Computed values

| Formula | Space group | Case | Theory | Remark | Result |
|---|---|---|---|---|---|
| Ag2CuSiS4 | I-4 | neutral Cu vacancy, 32-atom cell | HSE06 | doubtful: the average over energy may be far from the value at the Fermi level itself, and can even change the other way | density of states N(E) averaged over approximately E_F ± 0.4 eV 0.538 states/eV per atom |
| Cu4BiP10 | No. 160 | substitutional Ge on the Bi site, site fraction 1/4 | r2SCAN | - | density of states N(E) averaged over approximately E_F ± 0.4 eV 0.141 states/eV per atom |
| Sr2RuCoSi2 | P-4m2 | - | PBEsol | - | density of states N(E) averaged over approximately E_F ± 0.4 eV 0.586 states/eV per atom |
| Co4PdSe8 | I-4m2 | Fe substituting for Co, 1 in 8 | r2SCAN | - | density of states N(E) averaged over approximately E_F ± 0.4 eV 0.509 states/eV per atom; spin polarization near the Fermi level -0.33 %; M_tot per cell 2.093 μ_B; largest local magnetic moment (spin contribution) 2.661 μ_B |